Calculated properties

Recoil-free γ-ray resonance absorption by ruthenium-99 in BaRuVO₆ in No. 149 was studied in r2SCAN, where its Ru isomer shift relative to Ru metal equals 0.06 mm/s, its nuclear quadrupole coupling constant of ruthenium equals 0.11 mm/s, its EFG tensor eigenvalue Vzz for Ru equals 1.44 ×10²¹ V/m² and its EFG asymmetry (Ru) equals 0.05.

Recoil-free γ-ray resonance absorption by ruthenium-99 in Y₂Ru₃Zn in No. 166 was studied in r2SCAN, where its Ru isomer shift relative to Ru metal equals 0.01 mm/s, its nuclear quadrupole coupling constant of ruthenium equals -0.36 mm/s, its EFG tensor eigenvalue Vzz for Ru equals -4.68 ×10²¹ V/m² and its EFG asymmetry (Ru) equals 0.71.

Recoil-free γ-ray resonance absorption by ruthenium-99 in TlBa₂RuO₆ in No. 12 was studied in r2SCAN, where its Ru isomer shift relative to Ru metal equals 0.00 mm/s, its nuclear quadrupole coupling constant of ruthenium equals 0.03 mm/s, its EFG tensor eigenvalue Vzz for Ru equals 0.34 ×10²¹ V/m² and its EFG asymmetry (Ru) equals 0.50.

Recoil-free γ-ray resonance absorption by ruthenium-99 in Ti₂RuPt in No. 63 was studied in r2SCAN, where its Ru isomer shift relative to Ru metal equals -0.06 mm/s, its nuclear quadrupole coupling constant of ruthenium equals 0.10 mm/s, its EFG tensor eigenvalue Vzz for Ru equals 1.30 ×10²¹ V/m² and its EFG asymmetry (Ru) equals 0.41.